Calculated properties

## the reaction Ta(CH2)(CH3)* → Ta(CH3)* + CH2* on Si-terminated TaSi2(10-12)
harmonic transition-state theory on rev-vdW-DF2 results
remark: this method missed its lab check on barriers; the surface itself rearranges
log10 of the backward rate constant in s⁻¹ (300 °C, per site at unit coverages): 4.6

## gaseous Mo(NtBu)2F2
PBE0-D3(BJ) results
Mo-N distance (centre to ligand): 1.716 Å
Mo-F distance (centre to ligand): 1.873 Å
intrinsic atomic orbital charge on the central Mo: 1.66 e
Bader charge on the central Mo: 2.50 e

## amorphous SiO2 slab bearing 4.1 OH per square nanometer of surface, band of the Si-O stretch of OH bonded to Si (mixed with the motion of the slab's own bonds; the lower in wavenumber of 2 such; one mode per cell) at the reacting site before the step O-H* + Si2Cl6 → O-Si(SiCl3)Cl2* + HCl (SiCl3 = trichlorosilyl), supercell cross-section 1.5 nm²
rev-vdW-DF2 results
remark: such values missed their lab check in r2SCAN+rVV10; one small patch, and a learned potential made the glass; less sure, as it couples to atoms that were held
harmonic wavenumber: 897 cm-1

## Si(OEt)4 adsorbed on Si(100)-(2×1), with one F on each dimer atom, molecular adsorption, coverage 0.85 nm⁻²
ωB97M-V//r2SCAN+rVV10 results
remark: not checked against measurements; at best metastable, as a reacted form is lower in r2SCAN+rVV10
adsorption energy (negative if bound): -0.67 eV

## atomic F adsorbed on a free monolayer of h-BN, coverage of 0.74 nm⁻²
r2SCAN+rVV10 results
remark: the gap nearly closes, so it's sensitive to the cell and method
shortest bond from adsorbate F to surface B: 1.42 Å

## HfZrO4 (HZO) (space group Pc, no. 7), germanium interstitial defect, alloy with ordered site occupancies, in the most stable geometry found along its diffusion pathway
r2SCAN meta-GGA results
remark: a rival form or path lies close; not checked against measurements
relaxation volume (charge 0): 15.6 Å³

## clean (-111) face of ZrO2 in the monoclinic phase, Si atom (in C3H9Si; bonded to 3 C, and to O of the surface) of reacted SiHMe3 (split into C3H9Si (on O) and H (on Zr)), surface coverage 0.75 nm⁻²
r2SCAN ΔSCF on r2SCAN+rVV10 geometries results
remark: its lab check passed, but had no case like this; other products may be lower
core-level Si 2p3/2 binding energy (from the vacuum level of the adsorbate-free surface, calibrated to one measured line): 105.99 eV

## the reaction SiCl2N(C(CH3)(NCH(CH3)2))(CH(CH3)2)* → SiClN(C(CH3)(NCH(CH3)2))(CH(CH3)2)* + Cl* on Co/Si-terminated CoSi2(110)
harmonic transition-state theory on r2SCAN+rVV10//rev-vdW-DF2 results
remark: the same calculation in rev-vdW-DF2 missed its lab check on barriers; the saddle has no imaginary mode on a rigid slab
log10 of the forward rate constant in s⁻¹ (200 °C): 9.6
log10 of the forward rate constant in s⁻¹ (300 °C): 10.2
log10 of the forward rate constant in s⁻¹ (400 °C): 10.7
log10 of the backward rate constant in s⁻¹ (300 °C, per site at unit coverages): 7.1

## CoAl (cobalt aluminide) (space group Pm-3m, no. 221), free-standing [111] nanowire (d = 1.26 nm), 54-atom Al27Co27 repeat unit
DFT (PBEsol) results
remark: functionals differ widely on its moments
density of states at the Fermi level: 0.537 states/(eV atom)

## gas-phase dissociation AlMe2(nBu)⁻ → AlMe2 + nBu⁻
ωB97M-V//ωB97X-D3(BJ) results
remark: not checked against measurements; the ion is at best metastable
dissociation energy at 0 K: 3.34 eV

## gas-phase DI channel e⁻ + TaOI → 2e⁻ + TaO⁺ + I
ωB97M-V//ωB97X-D3(BJ) results
remark: not checked against measurements; includes a large, rough spin-orbit shift; a ground state's spin is unsure
thermochemical threshold energy at 0 K: 10.81 eV

## the gas-phase dissociation InHEt2⁺ → InHEt + C2H5⁺
ωB97M-V//ωB97X-D3(BJ) results
remark: not checked against measurements
dissociation energy at 0 K: 2.69 eV

## polar orthorhombic ZrO2 (space group Pca2_1) with 9.38% of the cations replaced by Y and 9.38% by V, fully relaxed Zr26Y3V3O64 supercell, one special quasi-random structure
r2SCAN meta-GGA results
remark: not checked against measurements; the polar phase is strongly distorted; uncertain, as one strain is very soft
Hill bulk modulus: 153 GPa
Hill shear modulus: 47 GPa

## amorphous InGaZnO_x (In/Ga/Zn molar ratio 3/1/1), O atom (bonded to 2 In and 2 Zn; 2.86 Å from the defect) at an O vacancy holding one H (charge +1; as H on metal; the missing O was bonded to 3 In; nearest metals In at 2.0 Å, In at 2.1 Å, In at 2.2 Å, In at 3.2 Å and Ga at 3.6 Å)
HSE06 on r2SCAN geometries results
remark: such values missed their lab check; a learned potential made the glass
quadrupole coupling C_Q of ¹⁷O: -3.72 MHz

## gaseous Si(NCO)4⁺, doublet, cation of: tetrakis(isocyanato)silane
ωB97X-D3(BJ) results
Hirshfeld charge on the Si atom: 0.65 e
least positive Hirshfeld charge on one isocyanato ligand: -0.03 e
most positive Hirshfeld charge on one isocyanato ligand: 0.21 e
Hirshfeld spin population on the Si atom: 0.01
lowest Hirshfeld spin population on one isocyanato ligand: 0.00
highest Hirshfeld spin population on one isocyanato ligand: 0.49

## breakdown of Ir(CH2CHCH2)(CH2CHCH) already adsorbed on Al/Ir-terminated IrAl(110) into Ir(CH2CHCH2)* and CH2CHCH*
rev-vdW-DF2 results
remark: this method puts whole depositions too far uphill
reaction energy (each species adsorbed separately): 0.89 eV